First-principles data

- Ga₄AlN₂P₃, (112̄0) slab, ~7 Å thick, indexed on the ordered crystal's axes, outermost P replaced by As: DFT (PBEsol) valence band maximum below the vacuum level 5.32 eV
- RbLi₂YCl₆ (R3̄), (112̄0) surface plane, t_film = 13.0 Å: hybrid DFT (HSE06) valence band maximum below the vacuum level 8.19 eV
- RbLuO2 (P63/mmc), (11-20) surface, 6.8 Å film: DFT (PBEsol) valence band maximum below the vacuum level 3.01 eV
- LaAl₃O₆ (C2/c), (001) surface plane, t_film = 5.4 Å: hybrid DFT (HSE06) valence band maximum below the vacuum level 6.31 eV
- ScCuSSe (C2/m), (001) surface plane, t_film = 11.7 Å: hybrid DFT (HSE06) valence band maximum below the vacuum level 5.47 eV
- LaAlWO6 (P312), (11-20) surface, 10.1 Å film: HISS+SOC valence band maximum below the vacuum level 8.66 eV
- LiPoO₂Br (P2₁/m), (010) surface plane, t_film = 8.2 Å: HSEsol valence band maximum below the vacuum level 7.19 eV
- RbMoTeO₆ (P312), (112̄0) surface plane, t_film = 10.7 Å: DFT (r2SCAN) valence band maximum below the vacuum level 7.48 eV
- B₃P₂As (P3m1), (112̄0) surface plane, t_film = 8.1 Å: hybrid DFT (HSE06) valence band maximum below the vacuum level 6.03 eV
- InGaBP₃ (Cm), (010) surface plane, t_film = 5.5 Å: hybrid DFT (HSE06) valence band maximum below the vacuum level 5.65 eV
- ZrGeO₄ (zirconium germanate) (P2₁/c), (010) surface plane, t_film = 7.0 Å: DFT (r2SCAN) valence band maximum below the vacuum level 7.74 eV
- RbAgC₂ (P4/mmm), (110) surface plane, t_film = 18.9 Å: DFT (r2SCAN) valence band maximum below the vacuum level 5.09 eV